r2SCAN+rVV10 predicts that Pm-3m ScPt3(111) on Fm-3m Cu(111), fit 4 has a work of separation of 3.56 J/m², a shortest distance across of 2.44 Å and a contact potential of -0.131 eV.
r2SCAN+rVV10 gives the cubic Ir(111)/orthorhombic Al2TiO5(010) interface (remark: this method failed a lab check: work of separation) a work of separation of 1.21 J/m².
r2SCAN+rVV10 predicts that the L12 Ni3Si(111)/face-centered cubic Ag(111) interface has a work of separation of 2.72 J/m², a shortest distance across of 2.47 Å and a contact potential of 0.557 eV.
r2SCAN+rVV10 predicts that the cubic NaBr(100)/cubic Si(100) interface, lattice match 3 has a work of separation of 0.347 J/m², a shortest distance across of 2.56 Å and an interface dipole of -1.00 eV.
r2SCAN+rVV10 predicts that the hexagonal V2AlC(0001)/hexagonal AgCoO2(0001) interface (remark: this method failed a lab check: work of separation) has a work of separation of 2.88 J/m².
r2SCAN+rVV10 gives Pd(001) on YOF(0001) (rhombohedral oxyfluoride structure) (remark: this method failed a lab check: a work of adhesion's change between two substrates) a work of separation of 0.610 J/m², a work of adhesion (at most twice the metal's surface energy) of 0.608 J/m² and a contact angle of 135 degrees.
r2SCAN+rVV10 gives the rhombohedral Bi(0001)/L12 NbRh3(100) interface a work of separation of 2.56 J/m², a shortest distance across of 2.62 Å and a contact potential of -0.488 eV.
r2SCAN+rVV10 gives the hexagonal NbAu2(10-10)/cubic RuAl(110) interface a work of separation of 4.57 J/m², a shortest distance across of 2.34 Å and a contact potential of -0.813 eV.